formula	system	method	remark	result
acid–base equilibrium [GaF(H2O)5]²⁺ ⇌ H⁺ + [GaF(OH)(H2O)4]⁺ in aqueous medium	-	DLPNO-CCSD(T)/CBS//B3LYP-D4 plus ωB97M-V/SMD solvation with no outer waters and a literature proton hydration energy	the same calculation in ωB97M-V/SMD missed its lab check; the method's mean absolute error on like measurements is 4.4 log units	negative base-10 logarithm of the acid dissociation constant at 25 °C -1.7
loss of H⁺ and 2 H2O from [Ni(C4H4O6)(H2O)5] to form [Ni(C4H3O6)(H2O)3]⁻ in water	ligand, in any protonation state: L-tartrate	ωB97M-V/SMD//B3LYP-D4 with 12 explicit outer waters	this method missed its lab check; the method's mean absolute error on like measurements is 1.6 log units	negative base-10 logarithm of the acid dissociation constant at 25 °C 6.2; standard free energy of reaction (ΔG°_r, 25 °C) 35.5 kJ/mol
the aqueous equilibrium [Pd(C3H4N2)(H2O)3]²⁺ ⇌ [Pd(C3H4N2)(OH)(H2O)2]⁺ + H⁺	ligand, in any protonation state: imidazole	DLPNO-CCSD(T)/CBS//B3LYP-D4 plus ωB97M-V/SMD solvation with no outer waters and a literature proton hydration energy	the same calculation in ωB97M-V/SMD missed its lab check; the method's mean absolute error on like measurements is 4.4 log units	negative base-10 logarithm of the acid dissociation constant at 25 °C -0.7
aqueous deprotonation step [Ge(C2O4)(OH)3(H2O)]⁻ → [Ge(C2O4)(OH)4]²⁻ + H⁺	ligand, in any protonation state: oxalate	ωB97M-V/C-PCM//B3LYP-D4 with no outer waters and a literature proton hydration energy	the same calculation in ωB97M-V/SMD missed its lab check	negative base-10 logarithm of the acid dissociation constant at 25 °C 8.4
protolysis of C2H3O2S⁻ in water (C2H3O2S⁻ ⇌ C2H2O2S²⁻ + H⁺)	ligand, in any protonation state: thioglycolate	ωB97M-V/C-PCM//B3LYP-D4 with no outer waters and a literature proton hydration energy	the same calculation in ωB97M-V/SMD missed its lab check	negative base-10 logarithm of the acid dissociation constant at 25 °C 16.3
formation of the [Si(C6H6O7)(OH)3]⁻ anion by H⁺ release from aqueous [Si(C6H6O7)(OH)2(H2O)]	ligand, in any protonation state: citrate	PBE0-D3(BJ)/SMD//B3LYP-D4 with 12 explicit outer waters	the same calculation in ωB97M-V/SMD missed its lab check; the method's mean absolute error on like measurements is 2.2 log units	negative base-10 logarithm of the acid dissociation constant at 25 °C 4.6
the aqueous equilibrium [CdF(H2O)5]⁺ ⇌ [CdF(OH)(H2O)3] + H2O + H⁺	-	LC-ωPBE-D3(BJ)/SMD//B3LYP-D4 with no outer waters and a literature proton hydration energy	the same calculation in ωB97M-V/SMD missed its lab check; the method's mean absolute error on like measurements is 4.1 log units; a structure keeps a stray imaginary mode	negative base-10 logarithm of the acid dissociation constant at 25 °C 11.7
acid–base equilibrium [Co(OH)(H2O)5]²⁺ ⇌ H⁺ + [Co(OH)2(H2O)4]⁺ in aqueous medium	-	PBE0-D3(BJ)/SMD//B3LYP-D4 with no outer waters and a literature proton hydration energy	the same calculation in ωB97M-V/SMD missed its lab check; the method's mean absolute error on like measurements is 4.1 log units	negative base-10 logarithm of the acid dissociation constant at 25 °C 1.3
aqueous equilibrium [AsO3(OH)]²⁻ ⇌ [AsO4]³⁻ + H⁺	-	ωB97M-V/SMD//B3LYP-D4 with no outer waters and a literature proton hydration energy	this method missed its lab check; the method's mean absolute error on like measurements is 4.1 log units	negative base-10 logarithm of the acid dissociation constant at 25 °C 20.3; standard free energy of reaction (ΔG°_r, 25 °C) 115.7 kJ/mol
acid–base equilibrium [Ir(OH)2(H2O)4]²⁺ ⇌ H⁺ + [Ir(OH)3(H2O)3]⁺ in aqueous medium	-	r²SCAN-D4/SMD//B3LYP-D4 with 12 explicit outer waters	the same calculation in ωB97M-V/SMD missed its lab check; the method's mean absolute error on like measurements is 2.6 log units	negative base-10 logarithm of the acid dissociation constant at 25 °C -0.3
formation of the [VOF3(OH)(H2O)]⁻ anion by H⁺ release from aqueous [VOF3(H2O)2]	-	ωB97M-V/SMD//B3LYP-D4 with no outer waters and a literature proton hydration energy	this method missed its lab check; the method's mean absolute error on like measurements is 4.1 log units	negative base-10 logarithm of the acid dissociation constant at 25 °C -1.0; standard free energy of reaction (ΔG°_r, 25 °C) -5.6 kJ/mol
the aqueous equilibrium C6H9N3O2 ⇌ C6H8N3O2⁻ + H⁺	ligand, in any protonation state: L-histidinate	PBE0-D3(BJ)/SMD//B3LYP-D4 with no outer waters and a literature proton hydration energy	the same calculation in ωB97M-V/SMD missed its lab check; the method's mean absolute error on like measurements is 3.8 log units	negative base-10 logarithm of the acid dissociation constant at 25 °C 13.2
formation of the [WO2(C2O4)(OH)(H2O)]⁻ anion by H⁺ release from aqueous [WO(C2O4)(OH)2(H2O)]	ligand, in any protonation state: oxalate	PBE0-D3(BJ)/SMD//B3LYP-D4 with no outer waters and a literature proton hydration energy	the same calculation in ωB97M-V/SMD missed its lab check; the method's mean absolute error on like measurements is 4.1 log units	negative base-10 logarithm of the acid dissociation constant at 25 °C -3.7
acid–base equilibrium [Fe(NH2OH)(H2O)5]²⁺ ⇌ H⁺ + [Fe(NH2OH)(OH)(H2O)4]⁺ in aqueous medium	ligand, in any protonation state: hydroxylamine	r²SCAN-D4/SMD//B3LYP-D4 with no outer waters and a literature proton hydration energy	the same calculation in ωB97M-V/SMD missed its lab check; the method's mean absolute error on like measurements is 4.0 log units	negative base-10 logarithm of the acid dissociation constant at 25 °C 5.4
the aqueous equilibrium [NbO(OH)3(H2O)2] ⇌ [NbO(OH)4(H2O)]⁻ + H⁺	-	DLPNO-CCSD(T)/CBS//B3LYP-D4 plus ωB97M-V/SMD solvation with no outer waters and a literature proton hydration energy	the same calculation in ωB97M-V/SMD missed its lab check; the method's mean absolute error on like measurements is 4.4 log units	negative base-10 logarithm of the acid dissociation constant at 25 °C 9.1
the aqueous equilibrium [Ge(C3H3O4)(OH)3] + H2O ⇌ [Ge(C3H2O4)(OH)3(H2O)]⁻ + H⁺	ligand, in any protonation state: malonate	PBE0-D3(BJ)/SMD//B3LYP-D4 with no outer waters and a literature proton hydration energy	the same calculation in ωB97M-V/SMD missed its lab check; the method's mean absolute error on like measurements is 4.1 log units	negative base-10 logarithm of the acid dissociation constant at 25 °C 5.4
Ce(C6H4O2)(H2O)7+ = Ce(C6H4O2)(OH)(H2O)4 + 2 H2O + H+ (aqueous)	ligand, in any protonation state: catecholate	ωB97M-V/SMD//B3LYP-D4 with no outer waters and a literature proton hydration energy	this method missed its lab check; the method's mean absolute error on like measurements is 4.1 log units	negative base-10 logarithm of the acid dissociation constant at 25 °C 10.3; standard free energy of reaction (ΔG°_r, 25 °C) 58.7 kJ/mol
formation of neutral [GaCl2(OH)(H2O)2] plus H2O and H⁺ from the [GaCl2(H2O)4]⁺ cation in water	-	PBE0-D3(BJ)/SMD//B3LYP-D4 with 12 explicit outer waters	the same calculation in ωB97M-V/SMD missed its lab check; the method's mean absolute error on like measurements is 2.2 log units	negative base-10 logarithm of the acid dissociation constant at 25 °C -0.7
acid–base equilibrium [Bi(OH)(H2O)5]²⁺ ⇌ H⁺ + [Bi(OH)2(H2O)4]⁺ in aqueous medium	-	ωB97M-V/SMD//B3LYP-D4 with no outer waters and a literature proton hydration energy	this method missed its lab check; the method's mean absolute error on like measurements is 4.1 log units	negative base-10 logarithm of the acid dissociation constant at 25 °C 0.5; standard free energy of reaction (ΔG°_r, 25 °C) 2.9 kJ/mol
formation of the [PtCl3(OH)2(H2O)]⁻ anion by H⁺ release from aqueous [PtCl3(OH)(H2O)2]	-	DLPNO-CCSD(T)/CBS//B3LYP-D4 plus ωB97M-V/SMD solvation with no outer waters and a literature proton hydration energy	the same calculation in ωB97M-V/SMD missed its lab check; the method's mean absolute error on like measurements is 4.4 log units; a species may have a lower form	negative base-10 logarithm of the acid dissociation constant at 25 °C 1.5
aqueous deprotonation step [WO2F3(H2O)]⁻ → [WO2F3(OH)]²⁻ + H⁺	-	ωB97M-V/C-PCM//B3LYP-D4 with no outer waters and a literature proton hydration energy	the same calculation in ωB97M-V/SMD missed its lab check	negative base-10 logarithm of the acid dissociation constant at 25 °C 7.8
Cu(H2O)4+ = Cu(OH)(H2O) + 2 H2O + H+ (aqueous)	-	PBE0-D3(BJ)/SMD//B3LYP-D4 with 12 explicit outer waters	the same calculation in ωB97M-V/SMD missed its lab check; the method's mean absolute error on like measurements is 2.2 log units	negative base-10 logarithm of the acid dissociation constant at 25 °C 5.1
the aqueous equilibrium [Al(OH)3(H2O)2] ⇌ [Al(OH)4]⁻ + H2O + H⁺	-	ωB97M-V/SMD//B3LYP-D4 with no outer waters and a literature proton hydration energy	this method missed its lab check; the method's mean absolute error on like measurements is 4.1 log units	negative base-10 logarithm of the acid dissociation constant at 25 °C 0.8; standard free energy of reaction (ΔG°_r, 25 °C) 4.7 kJ/mol
acid–base equilibrium [IrCl(H2O)5]²⁺ ⇌ H⁺ + [IrCl(OH)(H2O)4]⁺ in aqueous medium	-	r²SCAN-D4/SMD//B3LYP-D4 with 12 explicit outer waters	the same calculation in ωB97M-V/SMD missed its lab check; the method's mean absolute error on like measurements is 2.6 log units	negative base-10 logarithm of the acid dissociation constant at 25 °C 1.3